We ran HSE06 hybrid DFT on Y2ScAlN4 (space group Pmmm) and found that its lowest zone-center optical phonon frequency (negative if imaginary) is -302.0 cm-1.

When AuCN (gold monocyanide) (space group R3m) is calculated with G0W0+BSE, the Eb^exc of the direct-exciton ground state is 0.864 eV, the energy of the first bright exciton is 4.848 eV and the refractive index n at 589 nm with electron-hole interaction is 2.012.

When In7AlN8 (space group P3m1) is calculated with PET-OMat-S (machine-learned potential), the average lattice thermal conductivity at 300 K is 39.00 W/m·K, the κL (⊥ c, 300 K) is 45.03 W/m·K, the κL along the c axis at 300 K is 26.94 W/m·K and the average κL at 300 K (isotopically pure) is 39.26 W/m·K.

When KTaF6 (space group P42/mcm) (on the lattice of AgTaF6) is calculated with HISS+SOC, the calculated E_gap is 9.7 eV.

When Li2GeSeTe (space group P21/m) is calculated with SevenNet-0 (machine-learned potential), the atomic volume is 23 Å^3/atom.

When TiWCu (space group P4/nmm) is calculated with HSE06 hybrid DFT, the mean density of states in a window of roughly ±0.2 eV centred on EF is 0.397 states/eV per atom.

We ran rVV10 on YHBrI (space group R3m) and found that its electron effective mass is 0.98 m_0.

When Ba2LaAsO6 (space group C2/m) is calculated with DD-RSH-CAM, the calculated E_gap is 7.3 eV.

When Sc6CuAuIn4 (space group I4/mmm) (+3% biaxial strain in the (001) plane) is calculated with MACE-MPA-0 (machine-learned potential), the lowest zone-center optical phonon frequency (negative if imaginary) is -37.61 cm-1.

When Cs2RbPF6 (space group Fm-3m) is calculated with HSE06 hybrid DFT, the formation enthalpy is -2.5 eV atom⁻¹.

We ran PET-OMat-S (machine-learned potential) on FeWB4 (space group Immm) and found that its bulk modulus K is 279 GPa.

We ran HSE06 hybrid DFT on CaBiPO6 (space group P312) and found that its calculated E_gap is 3.1 eV.

When TiAu4 (space group I4/mmm) is calculated with r2SCAN meta-GGA (remark: doubtful: it relaxed to a cell whose proportions differ from the given one's by over 8%), the formation enthalpy is -0.1 eV atom⁻¹.

When ScNiRh2B2 (space group Cccm) is calculated with r²SCAN-L (remark: doubtful: the cell and its end members may not have kept one structure), the enthalpy of mixing ΔH_mix from the P6/mmm end members ScRh3B2 and ScNi3B2 is 9.296 meV per atom.

When InS (indium(II) sulfide) (space group R-3m) (+1.5% shear strain between [11-20] and [0001]) is calculated with DFT-LDA, the strain-induced change in total energy is 0.239 meV per atom and the shear stress is 0.198 GPa.

When SrInP (space group P3m1) is calculated with DFT (PBEsol), the atomic volume is 28 Å^3/atom.